Simulation summary

strained cells' stresses (r²SCAN) gives TiO₂-B (temperature: 300, bands: hse06, carriers: holes, doping: 19) a longitudinal elastic constant supplied to AMSET of 289 GPa. strained cells' stresses (r²SCAN) gives cubic TiAuTl (No. 216) (temperature: 600, bands: hse06, carriers: electrons, doping: 19) a longitudinal elastic constant supplied to AMSET of 157 GPa. strained cells' stresses (r²SCAN) predicts that tetragonal Ag₂CdSnTe₄ (No. 82) (temperature: 600, bands: hse06, carriers: electrons, doping: 19) has a longitudinal elastic constant supplied to AMSET of 59 GPa. strained cells' stresses (r²SCAN) predicts that orthorhombic Y₃AlPo₆ (No. 36) (temperature: 900, bands: hse06, carriers: holes, doping: 19) has a longitudinal elastic constant supplied to AMSET of 62 GPa. strained cells' stresses (r²SCAN+rVV10) gives cubic Sr₃LuBi₃ (No. 198) (temperature: 600, bands: hse06, carriers: electrons, doping: 19) a longitudinal elastic constant supplied to AMSET of 66 GPa. strained cells' stresses (r²SCAN+rVV10) predicts that orthorhombic BaHgGeSe₄ (No. 40) has a longitudinal elastic constant supplied to AMSET of 53 GPa. strained cells' stresses (r²SCAN) predicts that kesterite-type Cu₂ZnGeS₄ has a longitudinal elastic constant supplied to AMSET of 133 GPa. strained cells' stresses (r²SCAN+rVV10) gives Ga2GeTe2 (R3m) (temperature: 600, bands: hse06, carriers: electrons, doping: 19) a longitudinal elastic constant supplied to AMSET of 56 GPa. strained cells' stresses (r²SCAN) predicts that orthorhombic CuTaWSe₄ (No. 31) (temperature: 600, bands: hse06, carriers: holes, doping: 19) has a longitudinal elastic constant supplied to AMSET of 143 GPa. strained cells' stresses (r²SCAN+rVV10) predicts that orthorhombic In₅As₃Se₃ (No. 25) has a longitudinal elastic constant supplied to AMSET of 62 GPa. strained cells' stresses (r²SCAN+rVV10) gives stannite Cu₂ZnSiTe₄ (No. 121) (temperature: 600, bands: hse06, carriers: holes, doping: 19) a longitudinal elastic constant supplied to AMSET of 97 GPa. strained cells' stresses (r²SCAN) predicts that tetragonal AgZn₂BO₄ (No. 121) has a longitudinal elastic constant supplied to AMSET of 230 GPa.